MgInGaSe₄ (I4̄, #82), for T = 600 K; r2SCAN+rVV10; median heat-carrier MFP 39 nm; median phonon group velocity (heat-carrying modes) 1.9 km/s; median phonon lifetime (heat-carrying modes) 17 ps
Ca₂TeO₅ (C2/c, #15), for T = 600 K; r2SCAN; median heat-carrier MFP 10 nm; median phonon group velocity (heat-carrying modes) 3.3 km/s; median phonon lifetime (heat-carrying modes) 2.4 ps
PbZrO₄ (I4₁md, #109), for T = 600 K; r2SCAN; median heat-carrier MFP 15 nm; median phonon group velocity (heat-carrying modes) 2.7 km/s; median phonon lifetime (heat-carrying modes) 4.8 ps
Cs2Zn3O4 (Ibam), at 300 K; r2SCAN; median heat-carrier MFP 6.9 nm; median phonon group velocity (heat-carrying modes) 2.0 km/s; median phonon lifetime (heat-carrying modes) 3.4 ps
Ca₃Mg₂Cu₂As₄ (P3̄m1, #164), for T = 300 K; r2SCAN; median heat-carrier MFP 22 nm; median phonon group velocity (heat-carrying modes) 2.7 km/s; median phonon lifetime (heat-carrying modes) 7.3 ps
Al₅O₃N₃ (Pmm2, #25), for T = 300 K; r2SCAN; median heat-carrier MFP 120 nm; median phonon group velocity (heat-carrying modes) 4.8 km/s; median phonon lifetime (heat-carrying modes) 23 ps
Hf₂TeS₆ (C2/m, #12), for T = 300 K; r2SCAN+rVV10; median heat-carrier MFP 43 nm; median phonon group velocity (heat-carrying modes) 2.7 km/s; median phonon lifetime (heat-carrying modes) 18 ps
Mg₂CdS₃ (Fdd2, #43), for T = 300 K; r2SCAN; median heat-carrier MFP 200 nm; median phonon group velocity (heat-carrying modes) 2.5 km/s; median phonon lifetime (heat-carrying modes) 77 ps